DFT results

Formula, Space group, Case, Functional, Remark, "min eig(Pij), elastic dipole tensor, q = -1, EF − E_VBM = 0 (positive for expansion) [eV]", "Elastic dipole tensor, middle principal component, q = -1, EF at VBM, positive if the defect expands the lattice [eV]", "Highest principal component of the elastic dipole tensor, P_max (charge state -1, Fermi level at the valence band maximum, positive for expansion of the host) [eV]"
quartz (SiO2), No. 154, "Mg_Si–Sn_Si pair, in its lowest form at each charge", r2SCAN meta-GGA, the supercell may bias an open shell's anisotropy; not checked against measurements, -3.6, 3.4, 12.6